Simulation summary

Calculations on the reaction GeH4(g) + Cl* → GeH3* + HCl(g) (exchange with a surface group; the two bonds swap partners) at a surface Si atom on Si(111):Cl (1.15 nm² cell) with transition-state theory on HSE06-D3(BJ)//r2SCAN+rVV10 with a CCSD(T) cluster correction (remark: not checked against measurements) yield a log10 of the barrier-crossing rate in s⁻¹ per vacant site from the gas phase at 400 °C and 1 Torr of -21.9, a log10 of the barrier-crossing rate in s⁻¹ per vacant site from the gas phase at 600 °C and 1 Torr of -16.1, a log10 of the barrier-crossing rate in s⁻¹ per vacant site from the gas phase at 800 °C and 1 Torr of -12.4 and a log10 of the barrier-crossing rate in s⁻¹ per vacant site from the gas phase at 1000 °C and 1 Torr of -9.9. Calculations on the gas-phase dissociative electron attachment e⁻ + LaCl2(OMe) → LaCl(OMe)⁻ + Cl with B2GP-PLYP-D3(BJ)//ωB97X-D3(BJ) (remark: not checked against measurements) yield a thermochemical threshold Eth(0 K) of 4.34 eV. With transition-state theory on r2SCAN+rVV10, we obtain for MoO2Cl2 adsorbed on a full inhibitor layer of bis(dimethylamino)dimethylsilane (bound by SiMe2(NMe2)2 + H* → SiC4H12N* + C2H7N; 2.0 per nm²) on β-Si3N4(0001) with 6.0 × 10¹⁴ cm⁻² OH and 6.0 × 10¹⁴ cm⁻² NH (1.50 nm² cell) (remark: not checked against measurements; the slab has a lower form; with estimated vibrations) a decadic logarithm of the molecular desorption rate constant in s⁻¹ at 250 °C of 12.2. Calculations on wurtzite GaN alloyed with Be and Ti at 12.5% and 12.5% of the cation sites, respectively (stress-free, one quasi-random Ga36Be6Ti6N48 cell, single domain) with PBEsol (remark: not checked against measurements) yield an e33 piezoelectric coefficient of 1.08 C/m2, an e31 piezoelectric coefficient of -0.40 C/m2, an e15 piezoelectric coefficient of -0.19 C/m2 and an effective piezoelectric stress coefficient e31,f of a clamped film of -0.77 C/m2. Calculations on As4 Mg1 Rh6 in P-6m2, no. 187 (r2SCAN structure) with HSE06 yield a vF (Fermi-surface average) of 4.26 ×10⁵ m/s. Calculations on one triplet O2 molecule in low-density amorphous form of SiO2 with transition-state theory on r2SCAN on r2SCAN+rVV10 geometries (remark: not checked against measurements; the glass is a bond-switching model; the search can miss sites where the gas takes an electron or reacts; uncertain by an order of magnitude or more; a real film may be far more permeable; in some cells the top is approximate, as no saddle converged, or what the saddle joins is unconfirmed) yield a dilute-gas permeability at 25 °C (log10 of the value in mol/(m s Pa), median of 5 cells) of -13.0, a dilute-gas permeability at 200 °C (log10 of the value in mol/(m s Pa), median of 5 cells) of -13.0, a dilute-gas permeability at 400 °C (log10 of the value in mol/(m s Pa), median of 5 cells) of -12.9 and a dilute-gas permeability at 900 °C (log10 of the value in mol/(m s Pa), median of 5 cells) of -12.7. With DLPNO-CCSD(T)/CBS//B3LYP-D4 plus ωB97M-V/SMD solvation, we obtain for the aqueous cleavage of the Si-Si bond of SiH2(OH)-SiH2CH3 (a cluster model of carbon-doped silicon) by F⁻ (3 further explicit waters, etchant at 1 mol/L, an alternative to the lowest path found, associative path) (remark: this method missed its lab check; rough, as a constrained structure stands in for a saddle) a Gibbs free energy barrier at 25 °C (largest rise from the reactants or any preceding minimum) of 92.1 kJ mol⁻¹. Calculations on interstitial O2 in an amorphous In–Ga–Zn oxide with atomic ratio In:Ga:Zn = 4:1:1 (at a site beside a void where it rests at charge 0 as a triplet O2 molecule, with O bonded to no metal, and O bonded to no metal) with HISS (remark: a learned potential made the glass; not checked against measurements, and a related check on crystals missed; one site in one model) yield an effective two-electron correlation energy (U_eff) of 0.80 eV. Calculations on tetrakis(dimethylamido)hafnium adsorbed on a full inhibitor layer of 1,3-dimethylimidazol-2-ylidene (bound by IMe → C5H7N2* + ½ H2; 3.4 per nm²), less one molecule per cell, on clean tungsten (110) surface (1.48 nm² cell, gas at 10 Pa) with transition-state theory on optB88-vdW//r2SCAN+rVV10 (remark: not checked against measurements; with estimated vibrations) yield a log10 of the equilibrium fractional coverage by the intact molecule at 250 °C, ignoring reactions of -4.8. With binary-encounter-Bethe (BEB) theory on Hartree-Fock orbitals with an ωB97M-V threshold, we obtain for gaseous Hf(SH) (name: (sulfanyl)hafnium) (remark: not checked against measurements; its ionization threshold is unsure; Hartree-Fock's electronic state may differ from DFT's) a total ionization cross section at an incident electron energy of 50 eV of 10.3 Å², a total ionization cross section at an incident electron energy of 70 eV of 9.98 Å², a total ionization cross section at an incident electron energy of 100 eV of 9.10 Å², a total ionization cross section at an incident electron energy of 200 eV of 6.66 Å², a total ionization cross section at an incident electron energy of 500 eV of 3.70 Å² and a total ionization cross section at an incident electron energy of 1000 eV of 2.20 Å². With rev-vdW-DF2 with HSE06 band edges, we obtain for P at the As position (P_As) in CuAu-ordered Ga0.5Al0.5As (an ordered alloy, with the pure elements as reservoirs) (remark: not checked against measurements) a defect formation energy with EF halfway between the VBM and CBM of -0.20 eV and a most stable charge state with the Fermi level at midgap of 0.00 e. Calculations on the loss of H⁺ and H2O from the neutral complex [Zr(C2O4)(OH)2(H2O)3] to form [Zr(C2O4)(OH)3(H2O)]⁻ in water (ligand, in any protonation state: oxalate) with LC-ωPBE-D3(BJ)/SMD//B3LYP-D4 with no outer waters and a literature proton hydration energy (remark: the same calculation in ωB97M-V/SMD missed its lab check; the method's mean absolute error on like measurements is 4.1 log units) yield an acid dissociation exponent at 25 °C of 3.0. With r2SCAN on r2SCAN+rVV10 geometries, we obtain for the reaction Ge-S + H2O → Ge-OH + H-S of one molecule with one Ge-S bond in GeS2 glass (at one 2.26 Å bond picked as typical, with the attacked Ge bonded to 4 S, and the leaving S to 2 Ge at an angle of 82° to the bond) (remark: barely checked against measurements; a learned potential made the glass; probably about 0.2 eV too low, to judge by coupled cluster on molecules) a barrier height ΔE‡ relative to the infinitely separated molecule and glass of 0.96 eV and a reaction barrier measured from the molecule's most stable state beside the bond of 0.83 eV. Calculations on gaseous SiCl3(OPh) (name: trichloro(phenoxy)silane) with binary-encounter-Bethe (BEB) theory on Hartree-Fock orbitals with an ωB97M-V threshold (remark: not checked against measurements) yield a total ionization cross section at an incident electron energy of 70 eV of 23.9 Å², a total ionization cross section at an incident electron energy of 100 eV of 23.4 Å², a total ionization cross section at an incident electron energy of 200 eV of 18.6 Å², a total ionization cross section at an incident electron energy of 500 eV of 10.9 Å² and a total ionization cross section at an incident electron energy of 1000 eV of 6.62 Å². Calculations on the K–La pair (neutral atoms, isolated) (lowest electronic state found, spin-unrestricted) with scalar-relativistic r2SCAN yield a twice the total spin projection (2S_z) at 0.25 Å of 0.00, a twice the total spin projection (2S_z) at 0.3 Å of 2, a twice the total spin projection (2S_z) at 0.45 Å of 2, a twice the total spin projection (2S_z) at 0.5 Å of 2, a twice the total spin projection (2S_z) at 0.6 Å of 2 and a twice the total spin projection (2S_z) at 0.7 Å of 2. With r2SCAN+rVV10//rev-vdW-DF2, we obtain for Zn(C2H5)(dmap) adsorbed on Cu(111) (dmap: 1-dimethylamino-2-propoxide) (remark: the same calculation in rev-vdW-DF2 missed its lab check on binding energies) a Gibbs free energy change on adsorption (harmonic) at 200 °C and 10 Pa of -0.60 eV, a Gibbs free energy change on adsorption (harmonic) at 300 °C and 10 Pa of -0.32 eV and a Gibbs free energy change on adsorption (harmonic) at 400 °C and 10 Pa of -0.04 eV. Calculations on the gas-phase ion-pair formation e⁻ + ZnMe(GeH3) → ZnMe⁺ + GeH3⁻ + e⁻ with ωB97M-V//ωB97X-D3(BJ) (remark: not checked against measurements) yield a thermochemical threshold Eth(0 K) of 8.52 eV. With HSE06, we obtain for C14 YOs2 in P63/mmc (r2SCAN structure) a vF (Fermi-surface average) of 3.95 ×10⁵ m/s. With rev-vdW-DF2, we obtain for the reaction CHOH* → CH* + OH* on Si-terminated PtSi(011) (axes b < a < c) (remark: this method missed its lab check) an Ea from the adsorbed reactant of 0.74 eV. Calculations on an O atom (bonded to 2 In and 2 Ga at 1.83 to 2.58 Å) in amorphous oxide of In and Ga in the atomic ratio 1:1 (defect-free, quenched sample 2) with HSE06 on r2SCAN geometries (remark: such values missed their lab check; a learned potential made the glass) yield a ¹⁷O quadrupolar coupling constant C_Q of 3.91 MHz. With PBEsol, we obtain for a single Cu atom adsorbed on the Ru(0001) surface at 1/4 ML C coverage (remark: the same calculation in r2SCAN+rVV10 missed its lab check on metal adatoms; the added element's arrangement is assumed) an adsorption energy referenced to the isolated gas-phase atom (negative if bound) of -3.535 eV. With ωB97X-D3(BJ), we obtain for the transition state of the gas-phase reaction Si(CH3)3(N(CH3)2) + cyclo[OSiH2OSiH2OSiH2] → Si(CH3)3(OSiH2OSiH2OSiH2N(CH3)2) (singlet path; second reactant: a molecular model of a siloxane ring of three Si; surface modeled: silica) a modulus of the imaginary frequency ω‡ of 126 1/cm and a total Hirshfeld charge of the reactant 1 fragment of 0.19 e. With ωB97M(2)//PBE0-D3(BJ), we obtain for the gas-phase reaction SnMe3(NHiPr) → SnMe3(NH2) + propene (remark: not checked against measurements) a one-step activation enthalpy at 298 K of 267.1 kJ mol⁻¹. Calculations on Mo-site La in free-standing 2H-MoS2 single layer with rev-vdW-DF2 (remark: not checked against measurements) yield a formation energy when neutral (from double-hcp La and bcc Mo) of 2.56 eV.